crystal, symmetry, case, theory, remark, result
pristine Si(100) in the p(2×2) asymmetric-dimer structure, -, "one impact of a neutral 25 eV Ne atom, normal incidence, impact line 1.79 Å from a top Si atom and 0.84 Å from another Si atom 1.4 Å below the top, slab at 0 K, at peak force on the projectile", r2SCAN molecular dynamics, "one trajectory, not a mean", projectile force F_proj 22.2 eV/Å; distance between the projectile and the nearest Si atom 1.40 Å; vertical distance of the projectile below the host's top atom (negative above it) 0.68 Å; projectile's kinetic energy 14.14 eV
β-Si₃N₄, P6₃/m, "substitutional vanadium impurity at the silicon site, charge -2, spin 3/2, about Cs symmetry, nucleus: Si with 4 N at 1.64 to 1.75 Å, 3.14 Å from the atom with the most spin", r2SCAN on HSE06 geometries, the isotropic part lacks core polarization, Si-29 contact hyperfine constant -7.86 MHz; axial spin-dipolar term b of the ²⁹Si A-tensor (A∥ = a_iso + 2b) 0.51 MHz
tetragonal SrTiO3, I4/mcm, "vanadium (V, which isn't a vacancy) on Ti's site, charge -1, spin 1, about C1 symmetry, nucleus: Ti with 6 O at 1.84 to 2.04 Å, 3.85 Å from the atom with the most spin", r2SCAN on HSE06 geometries, hardly checked against measurements for such a metal; some of the distortion may be the host's own; in a test radical the isotropic part was over 25% off the all-electron value, isotropic hyperfine parameter a for ⁴⁷Ti 0.89 MHz; A_dip(⁴⁷Ti) (A∥ = A_iso + 2A_dip) -0.24 MHz
transition state of the gas-phase ligand exchange Co(acac)2 + SiH2I2 → Co(acac)I + SiH2IOC(CH3)(CHC(CH3)(O)), -, "quartet path, step 2 of 2; acac: acetylacetonate", ωB97X-D3(BJ), -, modulus of the imaginary frequency ω‡ 29 cm⁻¹; total Hirshfeld charge of the reactant 1 fragment 0.18 e; net unpaired spin population on the atoms from the first reactant 2.92
non-polar Pbcn phase of HfO₂ with 6.25% of the cations replaced by Ba and 3.12% of the O sites vacant for charge compensation, -, "epitaxially strained to the (111) plane of the polar phase at +2% biaxial strain, in its own lowest-energy orientation, single Hf₃₀Ba₂O₆₂ SQS", r2SCAN+rVV10, -, ECN(Ba) 7.2; average bond length of Ba 2.674 Å; ECN(Hf) 5.9; average bond length of Hf 2.099 Å; ECN(O) 2.9; average bond length of O 2.101 Å
BN, F4̄3m, "substitutional titanium impurity at the boron site, total magnetic moment 1 μB for q = 0 and 2 μB for q = -1", HISS, such values missed their lab check, "E(q = 0, Req of q = -1) − E(q = 0, Req of q = 0) 0.52 eV; mean number of phonons emitted (Huang–Rhys factor) on relaxing in charge state 0 from the charge -1 geometry 4.1; accepting-mode phonon energy ħΩ for charge state 0, along the 0/-1 configuration coordinate 116 meV; E(q = -1, Req of q = 0) − E(q = -1, Req of q = -1) 0.52 eV; mean number of phonons emitted (Huang–Rhys factor) on relaxing in charge state -1 from the charge 0 geometry 4.1; accepting-mode phonon energy ħΩ for charge state -1, along the 0/-1 configuration coordinate 116 meV"
the reaction Ni(CH2CHCH2)2* → Ni(CH2CHCH2)(CH2CCH2)* + H* on Ni-terminated δ-Ni2Si(100) (axes b < a < c) precovered with 22.9 Ni per nm², -, 1.05 nm² cell, harmonic transition-state theory on rev-vdW-DF2, "this method missed its lab check on clean surfaces' barriers; close to its periodic image, so may depend on the cell's size; an adsorbed state may be short-lived; the program warned about an electronic state; only an estimate, as no saddle converged; may be too fast, as any rise to the separated fragments isn't counted", base-10 logarithm of the forward reaction rate constant in s⁻¹ at 200 °C 4.7; base-10 logarithm of the forward reaction rate constant in s⁻¹ at 300 °C 6.1; base-10 logarithm of the forward reaction rate constant in s⁻¹ at 400 °C 7.1
Ta_Al point defect close to the interface of amorphous Al₂O₃ on amorphous InGa₃Zn₂O₈, -, "at a depth of 0.1 Å in amorphous InGa₃Zn₂O₈ from interface 1, 5-fold coordinated by O", r²SCAN, one site in one model; shallow levels aren't counted, stable defect charge from VBM to CBM of amorphous InGa₃Zn₂O₈ 2 e
gas-phase dissociation Sc(iPr)Cl2⁺ (rearranged) → Sc(iPr)Cl + Cl⁺, -, -, ωB97M-V//ωB97X-D3(BJ), not checked against measurements, energy of dissociation at 0 K 10.33 eV
alpha-Al₂O₃, R3̄c, "substitutional lanthanum impurity at the aluminum site paired with a substitutional zirconium impurity at the aluminum site, charge -1, spin 1, about C1 symmetry, nucleus: Al with 6 O at 1.85 to 2.01 Å, 3.47 Å from the atom with the most spin", DD-PBE0 on HSE06 geometries, the isotropic part lacks core polarization, ²⁷Al isotropic hyperfine coupling constant 8.21 MHz; axial part b of the aluminum-27 hyperfine interaction (A∥ = A_iso + 2b) 0.64 MHz
Nb₃Al, Pm3̄n, "free-standing 1.01 nm thick (110) film, 11 atomic planes, both surfaces ending in Nb 0.92 Å above the adjacent Al plane as cut", RPBE on rescaled r2SCAN geometries, this method missed its lab check on elements' work functions, electron work function 3.39 eV
(CH₃)₃CNH₂* dissociation to (CH₃)₃CNH* + H* on PF₃/Mo(110) with 3.6 PF₃ species/nm², -, periodic surface cell of 1.12 square nanometres, optB88-vdW//rev-vdW-DF2, the same calculation in rev-vdW-DF2 missed its lab check on clean surfaces' barriers; any barrier to entering the layer is left out, TS energy vs. gas-phase reactant -0.93 eV
"NH2 adsorbed on AlN(10-10), with one NH2 on each top Al and one H on each top N", -, "coverage 1.08 × 10¹⁴ cm⁻², molecular state", r2SCAN+rVV10, -, "shortest H-bond distance r(H···N), surface-donated 2.16 Å; maximum change in N–H bond length upon adsorption -0.003 Å"
low-cristobalite SiO₂(101) (single-silanol coverage: 4.9 nm⁻²), -, "band of the Si-O stretch of OH bonded to Si (mixed with the motion of the slab's own bonds; bend of OH bonded to Si; the higher in wavenumber of 2 such; 6 modes per cell) at the reacting site after the step Zr-O-H* + HfCl4 → Zr-O-HfCl3* + HCl (earlier: ZrCl4 binds at O-H and loses Cl as HCl, then H2O replaces the grafted group's Cl with OH, releasing HCl (three times)), slab model with a cell area of 1.6 nm²", r2SCAN+rVV10, not checked against measurements; the product may have lower forms, IIR per cell (E ⊥ surface) 70 km/mol
B-Nb₂O₅, C2/c, tungsten interstitial, HSE06, "a lower state may be missing; spin-orbit coupling matters here, and is left out; less sure for a partly filled d or f shell; the host's gap is unsure; the guest may have taken a host atom's site; this method missed its lab check", (+4/+2) defect level above the top of the valence band 3.35 eV; (+4/+2) defect level below the bottom of the conduction band 0.73 eV
4H-SiC, -, "substitutional boron impurity at the carbon site paired with a substitutional beryllium impurity at the silicon site, 4H polytype, charge 0, spin 1/2, on the hexagonal site of Si and the quasi-cubic site of C, about Cs symmetry, nucleus: C with 4 Si at 1.87 to 1.90 Å, 3.12 Å from the atom with the most spin, mean of 2 alike", HSE06, this charge is never the stable one; probably depends on the cell's size, "isotropic ¹³C hyperfine coupling constant 3.32 MHz; dipolar part of the ¹³C hyperfine interaction, (A∥ − A_iso)/2 4.62 MHz; net unpaired spin inside the atomic Voronoi polyhedron 0.040 electrons; atomic s spin population ρs (PAW sphere) 0.001 electrons; p contribution to the site's PAW-sphere spin magnetisation 0.025 electrons"